Computed values

diamond cubic Si (Fd-3m), Au on Si's site next to Ge on Si's site, charge 0, spin 3/2, about C3v symmetry, nucleus: Si with 3 Si at 2.35 Å and 1 Ge at 2.38 Å, 3.96 Å from the atom with the most spin, mean of 3 alike by HSE06 hybrid DFT (remark: the ground state is unsure; the isotropic part lacks core polarization) => principal ²⁹Si hyperfine value (smallest in size) -1.53 MHz, principal ²⁹Si hyperfine value (middle in size) -1.65 MHz, principal ²⁹Si hyperfine value (largest in size) -6.17 MHz